Computed values

## MgZnSe2 [P3m1]
PBEsol results
isotropic aggregate VP: 4.353 km s⁻¹
transverse elastic wave velocity in the polycrystal: 2.114 km s⁻¹
ΘD (elastic): 244.6 K

## Ni2PdTi6W3 [Immm, #71]
PBEsol results
isotropic aggregate VP: 5.484 km s⁻¹
transverse elastic wave velocity in the polycrystal: 2.885 km s⁻¹
ΘD (elastic): 393.6 K

## AlCuHfRh [F-43m, #216]
MACE-MPA-0 (machine-learned potential) results
isotropic aggregate VP: 4.436 km s⁻¹
transverse elastic wave velocity in the polycrystal: 1.803 km s⁻¹
ΘD (elastic): 244.3 K

## Hf2Ir6Sc3Zr [C2/m, #12]
PBEsol results
isotropic aggregate VP: 4.594 km s⁻¹
transverse elastic wave velocity in the polycrystal: 2.313 km s⁻¹
ΘD (elastic): 302.0 K